First-principles data

Formula	Space group	System	expt.	Theory	Result
ordered Ta0.5Nb0.5N	Pmmn	pressure: 5 GPa	-	PBE	density of states within about 0.2 eV of the Fermi energy 0.420 states/eV per atom
beta-tridymite SiO2	P63/mmc	+2.4% biaxial strain in (0001), no Poisson relaxation	unstrained SiO2 (quartz, P3121): band gap 9.0 eV (approximate)	PBE0@PBE	calculated electronic band gap 7.72 eV
Nb3Ta3C4N2	Pm	-	-	PBE	lattice parameter along the a axis 5.390 angstrom; unit cell dimension b 2.963 angstrom; cell parameter along the c axis 9.035 angstrom; mass density 10.33 g/cm3; avg. NN distance rNN 2.124 angstrom; β angle of the conventional unit cell 90.01 °
ordered Mg0.5Zn0.5Se	R3m	-	-	r2SCAN	directionally averaged hole effective mass (harmonic mean) 0.383 mₑ
BaSrCd4Sb4 (barium strontium cadmium antimonide)	P2/m	in the unit cell of BaCaCd4Sb4	-	PBE	avg. NN distance rNN 3.000 angstrom; average nearest-neighbor distance at the 6-coordinate Sr site 3.392 angstrom
Li2AuGe (lithium gold germanide)	F-43m	+1.6% [001] uniaxial strain, lateral dimensions fixed	-	PBEsol	avg. NN distance rNN 2.675 angstrom; shortest Au nearest-neighbour distance 2.675 angstrom; maximum distance from Au to its first-shell neighbors 2.675 angstrom
ordered Cs0.5K0.5Cl	Cmcm	in the unit cell of CsAgCl2	-	revPBE+D3(BJ)	conduction-band effective mass 0.47 mₑ
AlB2N2P	Amm2	-	-	rVV10	formation energy -0.51 eV atom⁻¹